Calculated properties

r2SCAN predicts that Zn occupying Cu sites at the (211) twin boundary of θ-CuAl2 (Cu substitutional site, 0.7 Å off the boundary plane, 1 solute/0.74 nm²) (remark: not checked against measurements) has a segregation energy from a substitutional site in bulk CuAl2 (negative if bound) of -0.19 eV.